Computed values

At the DFT (PBEsol) level, antipolar orthorhombic Pbca ZrO2 with a lutetium cation fraction of 6.25% and a compensating oxygen-vacancy concentration of 1.56% of O sites (0% biaxial strain relative to the polar phase's (111) plane, lowest-energy orientation for this phase, one Zr30Lu2O63 SQS cell) (remark: not checked against measurements) shows a shortest edge of the pseudocubic cell of 5.038 Å, a middle edge of the pseudocubic cell of 5.100 Å and a longest edge of the pseudocubic cell of 5.253 Å.
According to DFT (PBEsol), t-Hf0.75Zr0.25O2:Sc (P42/nmc) with 12.5% Sc on the cation sublattice and 3.12% charge-compensating V_O on the O sublattice (fully relaxed Hf21Zr7Sc4O62 supercell, one special quasi-random structure) (remark: not checked against measurements) has a shortest edge of the pseudocubic cell of 5.056 Å, a middle edge of the pseudocubic cell of 5.058 Å and a longest edge of the pseudocubic cell of 5.113 Å.
At the r2SCAN+rVV10 level, O-deficient, Ca-doped monoclinic ZrO2 (P21/c), 6.25% of cation sites holding Ca and 3.12% of O sites empty for charge neutrality (+2% biaxial strain relative to the polar phase's (001) plane, lowest-energy orientation for this phase, one Zr30Ca2O62 SQS cell) (remark: not checked against measurements) shows a shortest edge of the pseudocubic cell of 5.172 Å, a middle edge of the pseudocubic cell of 5.193 Å and a longest edge of the pseudocubic cell of 5.325 Å.
At the r2SCAN meta-GGA level, O-deficient, Y-doped monoclinic ZrO2 (P21/c), 12.5% of cation sites holding Y and 3.12% of O sites empty for charge neutrality (0% biaxial strain relative to the polar phase's (001) plane, lowest-energy orientation for this phase, one Zr28Y4O62 SQS cell) (remark: not checked against measurements) shows a shortest edge of the pseudocubic cell of 5.112 Å, a middle edge of the pseudocubic cell of 5.298 Å and a longest edge of the pseudocubic cell of 5.347 Å.
According to r2SCAN+rVV10, ZrO2 in the antipolar Pbca structure, dual-substituted on the cation sublattice with 6.25% Sr and 12.5% Ta (fully relaxed Zr26Ta4Sr2O64 supercell, one special quasi-random structure) (remark: not checked against measurements) has a shortest edge of the pseudocubic cell of 5.044 Å, a middle edge of the pseudocubic cell of 5.097 Å and a longest edge of the pseudocubic cell of 5.270 Å.
At the DFT-LDA level, polar orthorhombic (Pca21) HfO2 with Y on 12.5% of the cation sites and compensating vacancies on 3.12% of the O sites (-2% biaxial strain relative to the polar phase's (111) plane, lowest-energy orientation for this phase, one Hf28Y4O62 SQS cell) (remark: not checked against measurements) shows a shortest edge of the pseudocubic cell of 5.003 Å, a middle edge of the pseudocubic cell of 5.037 Å and a longest edge of the pseudocubic cell of 5.143 Å.
According to DFT-LDA, polar orthorhombic (Pca21) HfO2 with Mg on 6.25% of the cation sites and compensating vacancies on 3.12% of the O sites (clamped to the polar phase's (001) plane at -2% biaxial strain, in its own lowest orientation, one quasi-random Hf30Mg2O62 cell) (remark: not checked against measurements) has a shortest edge of the pseudocubic cell of 4.882 Å, a middle edge of the pseudocubic cell of 5.052 Å and a longest edge of the pseudocubic cell of 5.188 Å.
At the DFT (PBEsol) level, antipolar orthorhombic (Pbca) Hf0.5Zr0.5O2 with Ba on 6.25% of the cation sites and compensating vacancies on 3.12% of the O sites (clamped to the polar phase's (111) plane at +2% biaxial strain, in its own lowest orientation, one quasi-random Hf15Zr15Ba2O62 cell) (remark: not checked against measurements) shows a shortest edge of the pseudocubic cell of 5.052 Å, a middle edge of the pseudocubic cell of 5.164 Å and a longest edge of the pseudocubic cell of 5.324 Å.